Relaxed structures from a DFT study of Sr on Y's site in YAl3N4 (Cm)

They can include metastable forms and reference structures, such as a clean host or a free molecule. Learned potentials proposed many of the starting structures, and made any amorphous part.

A periodic cell (Al27N36SrY8, charge +1), relaxed in DD-RSH-CAM with forces of up to 0.13 eV/Å left:
72
Lattice="0 -9.8123 0 9.1326 0 5.0285 -8.6343 -4.9061 5.0669" pbc="T T T"
N 0.148 -4.902 1.31
N 0.152 -8.159 1.357
N 0.178 -1.769 1.526
Al 1.839 -8.173 2.072
Al 1.854 -4.912 2.068
Al 1.979 -1.629 2.139
Al -1.325 -4.913 2.438
Al -1.417 -11.435 2.511
Al -1.309 -8.152 2.454
N -1.22 -9.805 3.435
N 4.693 -8.159 3.431
N 4.723 -4.905 3.422
N -1.208 -3.261 3.431
N 4.662 -1.648 3.424
N -1.23 -6.522 3.459
N 1.277 -8.172 3.948
N 1.288 -4.899 3.931
N -4.61 -9.799 3.959
N -4.625 -6.53 3.961
N -4.603 -3.267 3.972
N 1.312 -1.628 3.97
Al 0.4 -6.537 4.441
Al 6.329 -4.906 4.447
Al 0.419 -3.262 4.448
Al 6.247 -1.71 4.436
Al -5.503 -11.44 4.462
Al 0.401 -9.802 4.458
Al -5.507 -8.169 4.458
Al 6.269 -8.082 4.466
Al -5.544 -4.896 4.451
Y 3.19 -8.166 5.034
Y 3.218 -4.9 5.023
Sr 9.015 -0.124 5.047
Y -8.594 -11.491 5.057
Y 3.21 -11.438 5.081
Y -2.699 -9.801 5.059
Y -2.717 -6.521 5.072
Y -2.69 -3.285 5.074
N -2.562 -11.453 6.384
N 3.371 -9.785 6.382
N -2.562 -8.16 6.393
N 3.38 -6.534 6.361
N 3.382 -3.278 6.376
N -5.81 -11.442 6.513
N 0.105 -9.803 6.512
N -5.808 -8.178 6.519
N 6.043 -8.164 6.475
N 0.127 -6.537 6.495
N -5.804 -4.91 6.534
N -2.531 -4.903 6.474
N 6.044 -4.897 6.491
N 0.125 -3.259 6.487
N 6.042 -1.619 6.468
Al -0.762 -4.899 7.042
Al -0.854 -11.44 7.129
Al 5.066 -9.779 7.119
Al -0.851 -8.165 7.116
Al 5.071 -6.527 7.118
Al 5.068 -3.288 7.128
Al -4.05 -11.439 7.492
Al 1.896 -9.806 7.491
Al -4.046 -8.193 7.496
Al 1.918 -6.524 7.487
Al -4.058 -4.894 7.525
Al 1.914 -3.276 7.502
N 2.023 -11.44 8.464
N 2.007 -8.166 8.477
N 2.006 -4.902 8.451
N -1.59 -4.9 8.865
N -1.405 -11.438 9.003
N -1.412 -8.162 9.002
Y 0.517 -8.209 10.055
